Simulation summary

1. gaseous Ga(OMe)2, name: dimethoxogallium: ωB97X-D3(BJ) E_ZPE 2.258 eV
2. gaseous GaCl2(dmp)⁺, doublet, cation of: dichloro(3-dimethylaminopropyl)gallium: ωB97X-D3(BJ) Ga–Cl distance (center to ligand) 2.103 Å, Ga–C distance (center to ligand) 2.312 Å, Ga-N internuclear distance 2.010 Å, smallest angle between Ga–C and Ga–Cl bonds at the same Ga atom 103 deg, largest C–Ga–Cl bond angle 104 deg, C-Ga-N bond angle 87 deg
3. adsorbed cyclo-CCCHCHCHCH on the (111) surface of iridium: rev-vdW-DF2 net Bader charge of the adsorbate -0.25 e, ΔΦ upon adsorption (1 adsorbate per 1.03 nm²) -0.88 eV, highest harmonic wavenumber of the adsorbate 3098 cm⁻¹
4. amorphous ternary oxide containing indium and zinc in a mole ratio of 2 to 1, O atom (bonded to 3 In and 1 Zn; 3.02 Å from the defect) at an O vacancy (charge +2; the missing O was bonded to 3 In and 1 Zn; nearest metals Zn at 1.9 Å, In at 2.1 Å, In at 2.4 Å, In at 2.9 Å and In at 3.3 Å): r2SCAN meta-GGA (remark: not checked against measurements; a learned potential made the glass; includes a lasting rearrangement of the glass; without the cell's charged background, about 0.2 eV higher per unit of positive charge; with the core hole its sign may differ) initial-state O 1s core-level binding energy shift relative to the O average in the defect-free film 0.34 eV, initial-state oxygen 1s core-electron binding energy minus that of the same atom without the defect 0.34 eV